Relaxed structures from a DFT study of these cases:
- Co(CO)3(NO) adsorbed on a full inhibitor layer of (dimethylamino)trimethylsilane (bound by SiMe3(NMe2) + H* → SiC3H9* + C2H7N; 2.8 per nm²) on amorphous SiO2 with 4.1 OH per nm²
- the reaction Co(CO)3(NO) → Co(CO)2(NO)* + CO at a full inhibitor layer of (dimethylamino)trimethylsilane (bound by SiMe3(NMe2) + H* → SiC3H9* + C2H7N; 2.8 per nm²) on amorphous SiO2 with 4.1 OH per nm²
- Co(CO)3(NO) adsorbed on a full inhibitor layer of (dimethylamino)trimethylsilane (bound by SiMe3(NMe2) + H* → SiC3H9* + C2H7N; 2.8 per nm²), less one molecule per cell, on amorphous SiO2 with 4.1 OH per nm²
- the reaction Co(CO)3(NO) → Co(CO)2(NO)* + CO at a full inhibitor layer of (dimethylamino)trimethylsilane (bound by SiMe3(NMe2) + H* → SiC3H9* + C2H7N; 2.8 per nm²), less one molecule per cell, on amorphous SiO2 with 4.1 OH per nm²

They can include metastable forms and reference structures, such as a clean host or a free molecule. Learned potentials proposed many of the starting structures, and made any amorphous part.

A slab (C12CoH36NO64Si32), relaxed in r2SCAN+rVV10 with the first 34 atoms held:
146
Lattice="12.0481 0 0 -0.1842 12.0409 0 0 0 27.5" pbc="T T F"
H 6.495 8.504 6
H 1.397 2.37 6.221
H 5.891 4.253 6.189
H 11.44 11.547 6.235
O 0.269 11.591 6.618
O 0.771 2.226 6.933
O 8.161 3.645 7.092
H 10.633 4.226 7.212
Si 6.606 3.958 7.436
Si 6.571 8.685 7.449
Si 0.771 0.764 7.654
O 7.192 10.182 7.743
H 2.94 4.14 7.884
Si 9.444 3.98 8.027
O 5.941 2.668 8.148
O 7.549 7.546 8.092
O 5.076 8.57 8.086
O 2.237 0.405 8.21
O 6.488 5.182 8.481
O 9.145 0.083 8.704
O 11.695 0.874 8.784
O 9.067 5.368 8.81
O 3.884 10.753 8.875
O 9.703 2.679 8.951
Si 7.654 6.183 8.968
Si 7.948 10.878 9
Si 3.326 0.06 9.347
Si 10.2 1.178 9.301
Si 4.285 9.267 9.312
O 8.806 9.659 9.647
O 2.968 8.441 9.835
O 6.863 11.426 10.101
O 5.329 9.28 10.562
O 2.308 11.819 10.685
Si 3.013 4.304 9.328
O 3.034 5.9 9.462
O 4.471 1.161 9.662
Si 5.357 2.516 9.657
O 4.374 3.741 9.99
O 1.794 3.619 10.149
O 7.296 6.456 10.518
Si 2.857 7.024 10.577
O 6.543 2.637 10.761
O 10.343 1.1 10.907
Si 9.22 9.475 11.205
O 1.413 6.785 11.277
O 10.705 10.016 11.456
O 11.743 3.28 11.567
O 4.135 7.043 11.592
O 9.047 3.183 11.745
Si 1.312 3.333 11.672
O 9.014 7.961 11.709
Si 7.121 11.469 11.719
Si 10.458 2.372 11.917
Si 7.672 7.082 11.949
Si 4.971 8.411 11.924
Si 7.606 2.459 11.964
Si 2.007 0.307 12.13
O 7.902 0.875 12.07
O 8.216 10.367 12.086
O 1.983 1.94 12.202
O 0.32 11.845 12.367
O 6.409 7.963 12.532
O 1.727 4.59 12.644
Si 1.192 6.134 12.753
Si 11.391 10.639 12.782
O 5.934 11.195 12.791
O 3.982 9.27 12.869
O 7.983 5.951 13.05
O 0.207 9.392 13.346
O 2.765 11.651 13.255
O 10.698 1.864 13.421
O 7.085 2.867 13.444
O 11.74 6.123 13.369
O 1.949 7.232 13.703
O 10.287 11.289 13.791
Si 3.363 10.306 13.951
Si 1.136 8.513 14.336
Si 5.951 11.308 14.436
Si 10.224 0.722 14.467
H 4.293 3.344 14.606
Si 8.379 6.107 14.623
H 5.158 4.883 14.71
O 9.714 7.023 14.726
O 6.11 0.838 14.801
O 8.691 1.138 14.831
Si 7.284 1.938 14.775
H 0.62 3.228 14.946
Si 11.255 6.574 14.881
H 6.525 7.325 14.938
O 2.254 9.549 14.87
O 4.536 10.728 14.96
H 1.802 1.917 15.097
O 7.149 10.533 15.164
C 4.594 4.146 15.286
O 8.808 4.716 15.328
O 7.149 6.783 15.429
O 0.116 7.834 15.393
H 3.678 4.629 15.637
C 1.167 2.609 15.659
H 8.121 4.126 15.703
O 4.363 7.469 15.665
O 11.09 0.739 15.806
H 10.697 4.807 16.032
O 11.461 5.398 15.967
O 7.049 2.897 16.062
H 1.819 3.27 16.231
H 9.392 8.688 16.262
H 10.084 10.309 16.342
C 3.72 7.42 16.608
Si 5.588 3.472 16.708
Si 0.019 1.666 16.775
C 9.346 9.64 16.788
Si 7.64 10.353 16.763
H 4.465 1.261 16.867
H 10.114 3.137 17.197
H 8.613 0.619 17.327
H 6.449 8.228 17.256
H 1.435 11.888 17.262
C 4.661 2.095 17.545
H 6.534 5.634 17.471
H 5.405 9.634 17.542
H 6.868 0.471 17.567
C 6.424 9.249 17.637
C 7.636 11.989 17.659
C 10.942 2.747 17.797
H 9.643 9.468 17.827
C 0.97 0.494 17.858
H 3.696 2.482 17.882
C 6.088 4.76 17.947
Co 2.705 7.383 18.07
N 1.441 8.426 18.082
O 0.549 9.149 18.105
H 11.471 3.594 18.238
C 2.271 5.671 18.266
H 5.186 1.715 18.424
O 1.997 4.574 18.429
H 0.11 11.895 18.43
H 5.217 5.093 18.518
H 1.6 1.037 18.566
H 10.494 2.166 18.608
H 6.807 4.346 18.659
H 6.667 9.215 18.703
H 7.792 11.789 18.723
C 3.9 7.605 19.373
O 4.641 7.754 20.228

A slab (C12CoH36NO64Si32), relaxed in r2SCAN+rVV10 with the first 34 atoms held:
146
Lattice="12.0481 0 0 -0.1842 12.0409 0 0 0 27.5" pbc="T T F"
H 6.495 8.504 6
H 1.397 2.37 6.221
H 5.891 4.253 6.189
H 11.44 11.547 6.235
O 0.269 11.591 6.618
O 0.771 2.226 6.933
O 8.161 3.645 7.092
H 10.633 4.226 7.212
Si 6.606 3.958 7.436
Si 6.571 8.685 7.449
Si 0.771 0.764 7.654
O 7.192 10.182 7.743
H 2.94 4.14 7.884
Si 9.444 3.98 8.027
O 5.941 2.668 8.148
O 7.549 7.546 8.092
O 5.076 8.57 8.086
O 2.237 0.405 8.21
O 6.488 5.182 8.481
O 9.145 0.083 8.704
O 11.695 0.874 8.784
O 9.067 5.368 8.81
O 3.884 10.753 8.875
O 9.703 2.679 8.951
Si 7.654 6.183 8.968
Si 7.948 10.878 9
Si 3.326 0.06 9.347
Si 10.2 1.178 9.301
Si 4.285 9.267 9.312
O 8.806 9.659 9.647
O 2.968 8.441 9.835
O 6.863 11.426 10.101
O 5.329 9.28 10.562
O 2.308 11.819 10.685
Si 3.013 4.304 9.328
O 3.036 5.899 9.46
O 4.472 1.161 9.662
Si 5.357 2.515 9.657
O 4.374 3.741 9.99
O 1.795 3.617 10.148
O 7.295 6.455 10.517
Si 2.857 7.023 10.576
O 6.543 2.637 10.762
O 10.343 1.101 10.907
Si 9.22 9.475 11.205
O 1.411 6.782 11.272
O 10.706 10.014 11.456
O 11.743 3.281 11.566
O 4.135 7.042 11.591
O 9.046 3.183 11.746
Si 1.312 3.332 11.671
O 9.014 7.961 11.708
Si 7.121 11.468 11.72
Si 10.458 2.373 11.917
Si 7.672 7.082 11.948
Si 4.971 8.41 11.923
Si 7.606 2.458 11.965
Si 2.007 0.305 12.131
O 7.902 0.875 12.07
O 8.216 10.365 12.086
O 1.98 1.938 12.202
O 0.322 11.839 12.37
O 6.409 7.962 12.532
O 1.729 4.589 12.642
Si 1.193 6.133 12.75
Si 11.389 10.636 12.784
O 5.935 11.197 12.794
O 3.983 9.269 12.869
O 7.985 5.952 13.05
O 2.767 11.65 13.255
O 10.699 1.865 13.421
O 7.084 2.865 13.445
O 11.742 6.119 13.368
O 0.197 9.387 13.355
O 1.951 7.233 13.696
O 10.283 11.29 13.789
Si 3.363 10.305 13.952
Si 1.137 8.51 14.337
Si 5.951 11.307 14.44
Si 10.225 0.722 14.465
H 4.306 3.373 14.636
Si 8.379 6.116 14.622
H 5.167 4.913 14.745
O 9.719 7.025 14.725
O 6.109 0.837 14.807
O 8.692 1.136 14.829
Si 7.285 1.936 14.777
Si 11.258 6.568 14.881
H 6.538 7.354 14.914
O 2.253 9.547 14.87
H 0.634 3.24 14.968
O 4.536 10.727 14.962
H 1.797 1.91 15.102
O 7.149 10.532 15.167
C 4.609 4.171 15.319
O 8.801 4.729 15.336
O 7.147 6.804 15.417
O 0.13 7.817 15.399
C 1.173 2.604 15.673
H 8.116 4.13 15.702
H 3.694 4.649 15.679
O 4.324 7.497 15.654
O 11.093 0.738 15.803
H 10.687 4.804 16.029
O 11.456 5.388 15.963
O 7.058 2.896 16.065
H 9.409 8.705 16.233
H 1.835 3.249 16.252
H 10.098 10.327 16.333
Si 5.613 3.487 16.729
C 3.773 7.43 16.652
Si 0.016 1.662 16.78
C 9.363 9.65 16.772
Si 7.654 10.354 16.762
H 4.459 1.292 16.897
H 10.105 3.128 17.189
H 8.608 0.628 17.324
H 6.468 8.225 17.256
H 1.433 11.888 17.272
H 6.616 5.625 17.483
H 6.866 0.462 17.573
C 4.677 2.12 17.574
C 6.453 9.242 17.647
H 5.432 9.63 17.578
C 7.641 11.989 17.659
C 10.926 2.737 17.796
H 9.668 9.464 17.806
C 0.961 0.489 17.866
H 3.721 2.521 17.925
C 6.151 4.763 17.964
C 1.571 8.415 18.114
O 0.681 9.126 18.09
H 11.448 3.581 18.249
C 2.274 5.71 18.279
Co 2.992 7.337 18.251
H 5.207 1.73 18.445
O 1.862 4.647 18.358
H 0.101 11.883 18.429
H 5.293 5.123 18.538
H 1.584 1.031 18.581
H 10.471 2.149 18.597
H 6.864 4.329 18.669
H 6.722 9.199 18.706
H 7.805 11.789 18.722
N 3.982 7.678 19.508
O 4.679 7.913 20.394

A slab (C12CoH36NO64Si32), relaxed in r2SCAN+rVV10 with the first 34 atoms held:
146
Lattice="12.0481 0 0 -0.1842 12.0409 0 0 0 27.5" pbc="T T F"
H 6.495 8.504 6
H 1.397 2.37 6.221
H 5.891 4.253 6.189
H 11.44 11.547 6.235
O 0.269 11.591 6.618
O 0.771 2.226 6.933
O 8.161 3.645 7.092
H 10.633 4.226 7.212
Si 6.606 3.958 7.436
Si 6.571 8.685 7.449
Si 0.771 0.764 7.654
O 7.192 10.182 7.743
H 2.94 4.14 7.884
Si 9.444 3.98 8.027
O 5.941 2.668 8.148
O 7.549 7.546 8.092
O 5.076 8.57 8.086
O 2.237 0.405 8.21
O 6.488 5.182 8.481
O 9.145 0.083 8.704
O 11.695 0.874 8.784
O 9.067 5.368 8.81
O 3.884 10.753 8.875
O 9.703 2.679 8.951
Si 7.654 6.183 8.968
Si 7.948 10.878 9
Si 3.326 0.06 9.347
Si 10.2 1.178 9.301
Si 4.285 9.267 9.312
O 8.806 9.659 9.647
O 2.968 8.441 9.835
O 6.863 11.426 10.101
O 5.329 9.28 10.562
O 2.308 11.819 10.685
Si 3.015 4.305 9.326
O 3.044 5.9 9.452
O 4.471 1.161 9.662
Si 5.356 2.516 9.656
O 4.373 3.74 9.991
O 1.795 3.622 10.147
O 7.295 6.457 10.517
Si 2.861 7.02 10.57
O 6.543 2.642 10.757
O 10.34 1.103 10.907
Si 9.214 9.478 11.209
O 1.414 6.774 11.259
O 10.695 10.024 11.475
O 11.739 3.284 11.553
O 4.136 7.04 11.589
Si 1.307 3.332 11.667
O 9.01 7.963 11.712
Si 7.115 11.472 11.72
O 9.041 3.186 11.751
Si 10.454 2.379 11.915
Si 7.67 7.081 11.948
Si 4.97 8.409 11.923
Si 7.599 2.462 11.965
Si 2.004 0.302 12.13
O 7.897 0.879 12.065
O 8.209 10.369 12.09
O 1.974 1.936 12.197
O 0.321 11.836 12.372
O 6.407 7.961 12.533
O 1.722 4.585 12.643
Si 1.188 6.13 12.737
Si 11.383 10.643 12.802
O 5.926 11.205 12.791
O 3.978 9.267 12.865
O 7.979 5.946 13.045
O 11.732 6.127 13.338
O 2.76 11.645 13.256
O 10.706 1.879 13.42
O 7.062 2.867 13.44
O 0.179 9.387 13.377
O 1.944 7.23 13.684
O 10.302 11.313 13.823
Si 3.357 10.298 13.951
Si 1.127 8.497 14.34
Si 5.941 11.31 14.438
Si 10.218 0.755 14.475
Si 8.375 6.091 14.618
H 4.299 3.343 14.707
O 9.714 7.003 14.724
O 6.092 0.839 14.811
O 8.671 1.135 14.8
Si 7.268 1.937 14.771
H 5.134 4.897 14.831
H 1.739 1.789 14.892
Si 11.254 6.543 14.862
H 6.53 7.319 14.943
O 2.246 9.536 14.866
O 4.529 10.722 14.96
O 7.144 10.535 15.158
H 0.877 3.277 15.322
O 8.808 4.697 15.313
C 4.59 4.138 15.399
O 7.144 6.76 15.429
O 0.125 7.785 15.397
O 4.353 7.567 15.642
C 1.364 2.387 15.727
H 8.13 4.104 15.702
O 11.027 0.84 15.842
H 3.67 4.595 15.769
H 10.654 4.755 15.928
O 11.442 5.321 15.904
O 7.062 2.89 16.067
H 9.405 8.687 16.199
H 2.232 2.716 16.3
H 10.097 10.306 16.303
C 3.738 7.373 16.585
C 9.364 9.628 16.744
Si 7.66 10.347 16.747
H 1.301 11.297 16.675
Si 0.221 1.384 16.792
Si 5.635 3.46 16.782
H 4.526 1.242 16.983
H 8.66 0.604 17.302
H 6.466 8.226 17.255
H 6.623 5.611 17.518
H 5.431 9.636 17.547
C 0.913 11.937 17.473
H 6.917 0.47 17.563
C 6.449 9.247 17.635
C 7.682 11.981 17.645
C 4.764 2.067 17.657
H 11.093 3.318 17.83
H 9.674 9.435 17.775
C 6.195 4.734 18.008
H 1.944 0.194 18.097
H 3.824 2.439 18.074
Co 2.824 6.968 18.061
H 0.242 11.332 18.085
C 11.488 2.359 18.172
N 2.366 5.408 18.221
C 1.449 8.109 18.151
O 0.534 8.772 18.289
O 2.045 4.31 18.363
H 5.354 1.68 18.49
H 10.664 1.788 18.607
H 5.355 5.07 18.621
H 6.946 4.309 18.678
H 6.701 9.213 18.698
H 7.85 11.779 18.707
H 0.156 2.568 18.969
C 3.891 7.579 19.349
O 4.56 7.934 20.203

A slab (C9H36O60Si32), relaxed in r2SCAN+rVV10 with the first 34 atoms held:
137
Lattice="12.0481 0 0 -0.1842 12.0409 0 0 0 27.5" pbc="T T F"
H 6.495 8.504 6
H 1.397 2.37 6.221
H 5.891 4.253 6.189
H 11.44 11.547 6.235
O 0.269 11.591 6.618
O 0.771 2.226 6.933
O 8.161 3.645 7.092
H 10.633 4.226 7.212
Si 6.606 3.958 7.436
Si 6.571 8.685 7.449
Si 0.771 0.764 7.654
O 7.192 10.182 7.743
H 2.94 4.14 7.884
Si 9.444 3.98 8.027
O 5.941 2.668 8.148
O 7.549 7.546 8.092
O 5.076 8.57 8.086
O 2.237 0.405 8.21
O 6.488 5.182 8.481
O 9.145 0.083 8.704
O 11.695 0.874 8.784
O 9.067 5.368 8.81
O 3.884 10.753 8.875
O 9.703 2.679 8.951
Si 7.654 6.183 8.968
Si 7.948 10.878 9
Si 3.326 0.06 9.347
Si 10.2 1.178 9.301
Si 4.285 9.267 9.312
O 8.806 9.659 9.647
O 2.968 8.441 9.835
O 6.863 11.426 10.101
O 5.329 9.28 10.562
O 2.308 11.819 10.685
Si 3.012 4.302 9.329
O 3.031 5.898 9.462
O 4.471 1.161 9.661
Si 5.357 2.515 9.658
O 4.375 3.742 9.99
O 1.798 3.612 10.152
O 7.289 6.451 10.516
Si 2.857 7.023 10.577
O 6.542 2.635 10.764
O 10.34 1.097 10.906
Si 9.219 9.474 11.207
O 1.414 6.784 11.279
O 10.705 10 11.477
O 11.741 3.276 11.565
O 4.138 7.042 11.588
O 9.047 3.183 11.741
Si 1.31 3.328 11.674
O 9.01 7.958 11.701
Si 7.121 11.471 11.718
Si 10.456 2.369 11.917
Si 7.671 7.078 11.943
Si 4.972 8.41 11.922
Si 7.608 2.46 11.966
Si 1.997 0.298 12.131
O 7.904 0.876 12.075
O 8.213 10.366 12.087
O 1.974 1.933 12.209
O 0.311 11.835 12.366
O 6.412 7.965 12.53
O 1.721 4.586 12.646
Si 1.19 6.133 12.755
Si 11.389 10.629 12.802
O 5.926 11.205 12.782
O 3.992 9.262 12.881
O 7.985 5.954 13.05
O 2.747 11.632 13.255
O 10.69 1.863 13.422
O 7.096 2.872 13.447
O 11.736 6.131 13.364
O 0.208 9.393 13.384
O 1.953 7.224 13.706
O 10.284 11.288 13.807
Si 3.357 10.297 13.957
Si 1.143 8.497 14.362
Si 5.94 11.318 14.427
Si 10.224 0.725 14.475
H 4.267 3.508 14.614
Si 8.353 6.171 14.624
H 5.248 4.976 14.711
O 9.711 7.054 14.714
O 6.11 0.846 14.8
Si 7.286 1.944 14.781
H 6.632 7.559 14.82
O 8.693 1.143 14.85
Si 11.243 6.571 14.878
O 2.272 9.523 14.887
H 0.644 3.237 15.026
O 4.526 10.748 14.956
H 1.883 1.985 15.22
O 7.127 10.521 15.151
C 4.64 4.279 15.293
O 8.729 4.806 15.398
O 7.115 6.92 15.356
O 0.127 7.803 15.414
H 8.051 4.172 15.712
H 3.772 4.831 15.666
O 11.101 0.753 15.806
C 1.187 2.637 15.757
O 11.395 5.364 15.936
H 10.588 4.834 16.012
O 7.043 2.91 16.061
H 1.776 3.329 16.363
H 9.275 8.61 16.365
H 9.963 10.233 16.405
Si 5.605 3.546 16.704
Si 0.027 1.638 16.812
Si 7.523 10.309 16.775
H 4.399 1.379 16.853
C 9.219 9.576 16.863
H 6.179 8.239 17.122
H 1.419 11.823 17.225
H 10.144 3.124 17.269
H 8.516 0.56 17.355
H 6.763 0.443 17.549
C 4.633 2.197 17.537
H 6.705 5.632 17.461
H 5.232 9.694 17.47
C 6.22 9.235 17.561
C 7.519 11.946 17.671
C 0.963 0.411 17.849
H 3.686 2.613 17.892
C 10.954 2.694 17.866
C 6.161 4.814 17.937
H 9.502 9.437 17.91
H 11.489 3.517 18.342
H 5.156 1.789 18.403
H 5.299 5.248 18.45
H 0.094 11.796 18.393
H 1.602 0.91 18.581
H 10.484 2.093 18.649
H 6.435 9.12 18.628
H 6.806 4.362 18.694
H 7.645 11.751 18.74

A slab (C12CoH36NO64Si32), relaxed in r2SCAN+rVV10 with the first 34 atoms held:
146
Lattice="12.0481 0 0 -0.1842 12.0409 0 0 0 27.5" pbc="T T F"
H 6.495 8.504 6
H 1.397 2.37 6.221
H 5.891 4.253 6.189
H 11.44 11.547 6.235
O 0.269 11.591 6.618
O 0.771 2.226 6.933
O 8.161 3.645 7.092
H 10.633 4.226 7.212
Si 6.606 3.958 7.436
Si 6.571 8.685 7.449
Si 0.771 0.764 7.654
O 7.192 10.182 7.743
H 2.94 4.14 7.884
Si 9.444 3.98 8.027
O 5.941 2.668 8.148
O 7.549 7.546 8.092
O 5.076 8.57 8.086
O 2.237 0.405 8.21
O 6.488 5.182 8.481
O 9.145 0.083 8.704
O 11.695 0.874 8.784
O 9.067 5.368 8.81
O 3.884 10.753 8.875
O 9.703 2.679 8.951
Si 7.654 6.183 8.968
Si 7.948 10.878 9
Si 3.326 0.06 9.347
Si 10.2 1.178 9.301
Si 4.285 9.267 9.312
O 8.806 9.659 9.647
O 2.968 8.441 9.835
O 6.863 11.426 10.101
O 5.329 9.28 10.562
O 2.308 11.819 10.685
Si 3.015 4.3 9.325
O 3.057 5.897 9.44
O 4.472 1.159 9.66
Si 5.356 2.513 9.654
O 4.371 3.735 9.993
O 1.793 3.622 10.146
O 7.303 6.448 10.522
Si 2.869 7.015 10.557
O 6.546 2.637 10.748
O 10.35 1.107 10.908
O 1.414 6.762 11.232
Si 9.22 9.479 11.208
O 11.724 3.305 11.548
O 10.702 10.018 11.499
O 4.139 7.034 11.581
Si 1.292 3.33 11.662
O 9.017 7.963 11.705
Si 7.118 11.472 11.723
O 9.033 3.187 11.755
Si 10.449 2.385 11.916
Si 4.974 8.403 11.917
Si 7.592 2.46 11.964
Si 7.678 7.082 11.95
Si 2.014 0.289 12.139
O 7.9 0.879 12.064
O 8.212 10.367 12.086
O 1.925 1.921 12.193
O 6.411 7.961 12.527
O 0.377 11.734 12.456
O 1.721 4.583 12.637
Si 1.197 6.131 12.713
O 5.938 11.201 12.803
O 3.986 9.261 12.859
Si 11.351 10.61 12.86
O 7.998 5.974 13.072
O 2.845 11.689 13.232
O 11.745 6.14 13.326
O 10.711 1.885 13.418
O 7.032 2.875 13.425
O 0.012 9.301 13.517
O 1.949 7.254 13.639
O 10.261 11.335 13.827
Si 3.381 10.318 13.925
Si 1.126 8.479 14.354
Si 10.194 0.78 14.484
Si 5.951 11.313 14.452
H 4.236 3.337 14.619
Si 8.371 6.16 14.647
H 5.047 4.907 14.737
O 6.079 0.844 14.815
O 8.653 1.192 14.801
Si 7.233 1.966 14.772
O 9.755 7.015 14.755
O 2.206 9.592 14.783
Si 11.265 6.469 14.861
H 6.548 7.453 14.935
H 1.846 1.658 15.001
O 4.543 10.698 14.961
O 7.158 10.555 15.18
H 0.895 3.126 15.299
C 4.51 4.143 15.306
O 8.74 4.767 15.378
O 7.171 6.909 15.425
O 0.235 7.643 15.474
H 8.044 4.165 15.724
H 3.582 4.591 15.669
C 1.395 2.281 15.778
O 11.395 5.186 15.824
O 10.993 0.849 15.853
H 10.551 4.705 15.888
O 6.994 2.938 16.047
O 4.256 7.458 16.083
H 9.379 8.673 16.293
H 10.081 10.294 16.296
H 2.206 2.682 16.386
C 3.168 7.435 16.458
H 1.204 11.163 16.637
Si 5.542 3.515 16.722
Si 0.213 1.3 16.822
C 9.355 9.643 16.787
Si 7.653 10.376 16.782
H 4.431 1.3 16.986
Co 1.58 7.35 17.202
H 8.673 0.638 17.302
H 6.411 8.282 17.301
H 6.505 5.697 17.395
C 0.817 11.781 17.452
H 6.927 0.52 17.556
C 4.694 2.136 17.637
H 5.416 9.71 17.607
C 7.688 12.026 17.65
C 1.556 5.67 17.726
C 6.428 9.303 17.678
H 9.681 9.504 17.823
H 11.104 3.221 17.882
C 6.034 4.854 17.902
H 0.098 11.181 18.014
H 3.772 2.524 18.082
H 1.654 12.002 18.12
C 11.53 2.275 18.224
O 1.719 4.63 18.184
H 5.143 5.229 18.412
N 1.268 8.414 18.397
H 5.312 1.761 18.455
H 10.737 1.698 18.707
H 6.717 4.473 18.665
H 6.695 9.267 18.738
H 7.848 11.841 18.717
H 0.234 2.512 18.978
O 1.276 9.031 19.38
C 3.951 7.162 19.947
O 4.267 8.222 20.164

A slab (C11CoH36NO63Si32), relaxed in r2SCAN+rVV10 with the first 34 atoms held:
144
Lattice="12.0481 0 0 -0.1842 12.0409 0 0 0 27.5" pbc="T T F"
H 6.495 8.504 6
H 1.397 2.37 6.221
H 5.891 4.253 6.189
H 11.44 11.547 6.235
O 0.269 11.591 6.618
O 0.771 2.226 6.933
O 8.161 3.645 7.092
H 10.633 4.226 7.212
Si 6.606 3.958 7.436
Si 6.571 8.685 7.449
Si 0.771 0.764 7.654
O 7.192 10.182 7.743
H 2.94 4.14 7.884
Si 9.444 3.98 8.027
O 5.941 2.668 8.148
O 7.549 7.546 8.092
O 5.076 8.57 8.086
O 2.237 0.405 8.21
O 6.488 5.182 8.481
O 9.145 0.083 8.704
O 11.695 0.874 8.784
O 9.067 5.368 8.81
O 3.884 10.753 8.875
O 9.703 2.679 8.951
Si 7.654 6.183 8.968
Si 7.948 10.878 9
Si 3.326 0.06 9.347
Si 10.2 1.178 9.301
Si 4.285 9.267 9.312
O 8.806 9.659 9.647
O 2.968 8.441 9.835
O 6.863 11.426 10.101
O 5.329 9.28 10.562
O 2.308 11.819 10.685
Si 3.017 4.301 9.324
O 3.064 5.898 9.435
O 4.473 1.158 9.66
Si 5.356 2.512 9.654
O 4.37 3.733 9.995
O 1.792 3.625 10.145
O 7.306 6.447 10.523
Si 2.868 7.013 10.553
O 6.548 2.637 10.747
O 10.352 1.109 10.909
O 1.41 6.752 11.219
Si 9.219 9.481 11.209
O 10.699 10.023 11.502
O 11.724 3.307 11.551
O 4.136 7.034 11.581
Si 1.293 3.332 11.661
O 9.017 7.965 11.707
Si 7.117 11.474 11.723
O 9.034 3.189 11.756
Si 10.45 2.387 11.917
Si 4.974 8.402 11.916
Si 7.593 2.462 11.963
Si 7.679 7.083 11.952
Si 2.014 0.29 12.138
O 7.902 0.881 12.063
O 8.208 10.367 12.087
O 1.924 1.921 12.189
O 6.409 7.956 12.526
O 0.379 11.731 12.461
O 1.727 4.584 12.635
Si 1.197 6.132 12.705
O 5.935 11.209 12.801
O 3.988 9.264 12.857
Si 11.347 10.613 12.865
O 8.005 5.975 13.074
O 2.849 11.694 13.229
O 11.751 6.132 13.331
O 10.71 1.886 13.42
O 7.031 2.878 13.423
O 0 9.302 13.526
O 1.948 7.267 13.615
O 10.258 11.339 13.832
Si 3.381 10.322 13.921
Si 1.127 8.481 14.348
Si 5.947 11.32 14.45
Si 10.189 0.784 14.488
H 4.235 3.257 14.606
Si 8.39 6.149 14.647
H 5.022 4.84 14.686
O 6.074 0.851 14.815
O 8.648 1.197 14.801
Si 7.229 1.972 14.772
O 9.772 7.005 14.765
O 2.204 9.599 14.776
Si 11.284 6.462 14.87
H 1.812 1.603 14.958
H 6.503 7.353 14.961
O 4.54 10.704 14.96
O 7.156 10.565 15.177
H 0.943 3.105 15.321
C 4.492 4.085 15.273
O 8.765 4.745 15.358
O 7.201 6.898 15.44
O 0.258 7.634 15.477
H 3.555 4.529 15.616
H 8.064 4.16 15.721
C 1.416 2.225 15.764
O 11.417 5.18 15.834
O 10.981 0.856 15.861
H 10.578 4.689 15.885
O 4.318 7.408 15.861
O 6.99 2.944 16.047
C 3.255 7.37 16.3
H 9.344 8.657 16.297
H 10.058 10.272 16.318
H 2.264 2.57 16.356
H 1.166 11.113 16.62
Si 5.526 3.506 16.709
Si 0.221 1.272 16.819
C 9.324 9.622 16.799
Si 7.629 10.37 16.782
H 4.463 1.272 17.013
Co 1.714 7.298 17.132
H 8.676 0.617 17.312
H 6.365 8.285 17.277
H 6.471 5.704 17.355
C 0.801 11.737 17.44
H 6.927 0.525 17.558
C 4.705 2.127 17.648
H 5.37 9.719 17.555
C 1.667 5.621 17.66
C 6.378 9.306 17.654
C 7.68 12.017 17.656
H 9.64 9.474 17.836
H 11.198 3.232 17.891
C 5.983 4.876 17.869
H 0.08 11.149 18.014
H 3.776 2.499 18.087
O 1.82 4.579 18.118
H 1.651 11.946 18.095
C 11.581 2.267 18.228
H 5.08 5.267 18.347
N 1.537 8.371 18.345
H 5.334 1.782 18.472
H 10.764 1.723 18.71
H 6.645 4.514 18.66
H 6.618 9.268 18.72
H 7.832 11.829 18.723
H 0.296 2.468 18.982
O 1.672 8.992 19.314
